First-principles data

MgHg3S2Te2 in Pm | SG4 (remark: without LO-TO splitting) | top zone-centre optical mode 346 1/cm
CaTi2Ir2 in I4/mmm, #139 | rSCAN | DOS within ~0.2 eV of EF 0.782 states/eV per atom
potassium hexafluorobismuthate(V) in P312, #149 | DFT-PBEsol (remark: doubtful) | lattice constant a 5.813 Å | c-axis lattice parameter 5.657 Å | K-site bond length averaged over the 6 nearest neighbours 2.660 Å
Y5GaN6 in P2/m, #10 | DFT-HSE06 | ΔEf -1.5 eV per atom